Simulation summary

SnZrHf<sub>2</sub>O<sub>8</sub> [Fmm2] was studied in DFT-LDA, where its theoretical maximum gap around the Fermi energy equals 3.653 eV and its theoretical occupied-unoccupied gap equals 3.653 eV.

Within DFT-LDA, B<sub>2</sub>SbP [P-4m2] is found to have a ρ of 5.123 g/cm³, a mean NN distance of 2.049 Å, an average bond length from Sb to its 4 closest atoms of 2.196 Å and an average bond length from P to its 4 closest atoms of 2.000 Å.